## Al1 As3 In2(100) slab in C2, 6.3 Å thick film
DFT-PBEsol results
electron affinity: 4.77 eV

## Nb2 Si6 Ta1(001) slab in C222, 6.6 Å thick film
WC results
density of states within about 0.2 eV of the Fermi level: 0.852 states/eV per atom

## Cu1 La1 S2 in P21/c, substitutional arsenic impurity at the sulfur site (3-fold site), site fraction 1/16
r2SCAN50 results
remark: doubtful
calculated widest gap near the Fermi level: 3.260 eV

## Ca3 Ge4 Pt2 Rh2 in Immm, neutral platinum antisite on the rhodium site, supercell of 33 atoms
DFT-r2SCAN results
mean outward shift of the defect site's first shell of neighbours: 0.056 Å
largest shift of a host atom: 0.059 Å

## Co3 Mn1 Se4 in P-43m, substitutional iron impurity at the manganese site, site fraction 1/4
DFT-PBEsol results
lattice constant a: 5.197 Å
mean distance from the doped site to its 10 nearest neighbours: 2.470 Å
change in volume per atom: 0.256 %

## ordered Mg0.8Zn0.2Y in P4/mmm
HSE12 results
calculated band gap: 0.00 eV

## Cs2 F4 V1(100) slab in I4/mmm, 6.3 Å thick film
r2SCAN+D3(BJ)-ATM results
remark: not the ground state
ionization energy: 1.33 eV

## HfTaNb in I4mm
PET-MAD-S 1.6 (machine-learned potential) results
bulk modulus: 119 GPa

## Al1 Bi2 O6 Sc1 in P21/c
HISS results
calculated band gap: 4.25 eV

## As3 Cs1 Rb1 in Fmmm, substitutional potassium impurity at the cesium site, site fraction 1/6
optB88-vdW results
remark: doubtful: it includes the strain energy of another functional's geometry
substitution energy: 0.24 eV

## Au1 Cu2 Zn1(110) slab in Pmm2, 10.8 Å thick film
DFT-r2SCAN results
density of states within about 0.2 eV of the Fermi level: 0.330 states/eV per atom

## Mg3La4Co2 in P2/m, neutral La vacancy (15-fold site), 36-atom cell
DFT-r2SCAN results
density of states within about 0.4 eV of the Fermi level: 0.842 states/eV per atom